When LaEr₃S₆ (P2₁/m, monoclinic) is calculated with r2SCAN, the ΔHf is -2.46 eV/atom.